compound; space group; system; method; remark; result; experimental value
tetragonal O5 Ti1 W1; I4mm, No. 107; at 12 GPa; GGA-PBE; -; "lattice constant a 5.127 Å; lattice constant c 8.583 Å; density 4.588 g/cm³; mean distance to the nearest neighbour 1.816 Å; shortest distance from Ti to its first shell of neighbours 1.806 Å; longest distance from Ti to its first shell of neighbours 1.855 Å"; -
InGa4AlN6; Cm; +2% uniaxial strain along [100]; DFT-LDA; -; volume 12 Å³ per atom; -
orthorhombic Sb2Se3; Pnma, No. 62; +3% biaxial strain in the (100) plane; PBE+D3(BJ); -; calculated band gap 0.8 eV; unstrained Sb2Se3 (Pnma): band gap 1.2 eV (300 K)
orthorhombic Hf1 Nb2 Si3; Cmmm, No. 65; -; PET-OMAD-S (machine-learned potential); -; volume 16 Å³ per atom; -
L21 AuCuZn2; -; -; GGA-PBEsol; -; "density of states within about 0.2 eV of the Fermi level 0.238 states/eV per atom; mean Fermi velocity 13.72 10⁵ m/s"; -
rhombohedral Ga1 In1 N5 Sc3; R3m, No. 160; -; DFT-LDA; -; formation energy -1.4 eV per atom; -
Sr2ZrTiO6; P4/mmm; -; MACE-MPA-0 (machine-learned potential); -; lowest optical phonon at the zone centre (negative if imaginary) -262.8 cm⁻¹; -
rhombohedral Na1 Nb1 O3; R3m, No. 160; +6.75% shear strain between [1-100] and [11-20]; PET-OMat-S (machine-learned potential); doubtful: the cells may differ in a second way, such as a distortion that only some of them made, so their differences needn't come from the stated change; "energy relative to the unstrained cell 5.767 meV/atom; shear stress 2.438 GPa"; -
Ba2TiSnO6; Fm-3m; -; WC; doubtful; hole mass (harmonic mean over directions) 1.105 m_e; -
tetragonal Al5 Cu2 Ni3; P4/mmm, No. 123; -3% uniaxial strain along [110]; GGA-PBE; doubtful; energy relative to the unstrained cell 6.225 meV/atom; -
NiAuCu2Sn4; P3m1; -; DFT-LDA; doubtful: it includes the strain energy of another functional's geometry; formation energy -0.2 eV per atom; -
Gd2VC4; Ibam; -; PBE+U; -; formation energy -0.2 eV per atom; -
orthorhombic Cr1 Hf1 Zr2; Pmmm, No. 47; -1% biaxial strain in the (010) plane; GGA-PBEsol; -; "lattice constant a 3.265 Å; lattice constant b 4.829 Å; lattice constant c 4.828 Å; density 9.006 g/cm³; mean distance to the nearest neighbour 2.914 Å; shortest distance from Cr to its first shell of neighbours 2.914 Å"; -
orthorhombic Li2 Nb1 O6 Ta1; Pmm2, No. 25; -; SevenNet-l3i5 (machine-learned potential); -; lowest optical phonon at the zone centre (negative if imaginary) 78.05 cm⁻¹; -
tetragonal Be1 Se1; P42/mnm, No. 136; -; HSE06@PBE; -; calculated band gap 3.7 eV; Be1 Se1 (F-43m): band gap 4.2 eV
cubic perovskite BaNbO3; -; -3% biaxial strain in the (001) plane, other dimensions held; GGA-PBE; -; "density of states within about 0.2 eV of the Fermi level 0.234 states/eV per atom; energy relative to the unstrained cell 36.43 meV/atom; mean in-plane stress, positive in tension -14.98 GPa"; -
Li2AgAs; Cmcm; -; GGA-PBE; -; "shear modulus (Hill average) 13.99 GPa; Young's modulus (Hill average) 37.30 GPa; Poisson's ratio (Hill average) 0.333; longitudinal speed of sound in a polycrystal 3.504 km/s; transverse speed of sound in a polycrystal 1.754 km/s; elastic Debye temperature 223.7 K"; -
WC-type NbN; P-6m2; +1% uniaxial strain along [0001], other dimensions held; WC; -; density of states within about 0.2 eV of the Fermi level 0.113 states/eV per atom; -
trigonal Al1 Ga1 N1 P1; P3m1, No. 156; -; MACE-MPA-0+D3(BJ) (machine-learned potential); -; "shear modulus (Hill average) 40.94 GPa; Young's modulus (Hill average) 107.1 GPa; elastic constant C11 141.3 GPa; elastic constant C12 66.36 GPa; elastic constant C13 57.72 GPa; elastic constant C33 197.7 GPa"; -
orthorhombic Ge1 Ni1 Pd1 Si1; Pmn21, No. 31; -; GGA-PBE; -; "lattice constant a 3.477 Å; lattice constant b 5.535 Å; lattice constant c 6.016 Å; density 7.626 g/cm³; mean distance to the nearest neighbour 2.391 Å; shortest distance from Pd to its first shell of neighbours 2.349 Å"; -
trigonal Cd2 Hg1 S2 Se1; P3m1, No. 156; -; GGA-PBE; -; bulk modulus 50 GPa; -
cubic Hf1 O3 Sr1; Pm-3m, No. 221; on the lattice of SrTiO3; PET-MAD-S 1.6 (machine-learned potential); -; "longitudinal speed of sound in a polycrystal 7.842 km/s; transverse speed of sound in a polycrystal 4.200 km/s; elastic Debye temperature 611.4 K"; unstrained Hf1 O3 Sr1 (orthorhombic perovskite, Pnma): longitudinal speed of sound 6118 m/s (ceramic, 298 K, 91% dense, ultrasonic pulse-echo), transverse speed of sound 3531 m/s (ceramic, 298 K, 91% dense, ultrasonic pulse-echo), Debye temperature 490 K (ceramic, from elastic constants, 91% dense, ultrasonic pulse-echo)
trigonal Hg1 S2 Te2 Zn3; P3m1, No. 156; -; Stillinger-Weber (force field); without LO-TO splitting; highest zone-center phonon frequency 409 cm⁻¹; -
monoclinic Al2 Nb1 O8 Ta1; C2, No. 5; -; r²SCAN; -; formation energy -3.1 eV per atom; -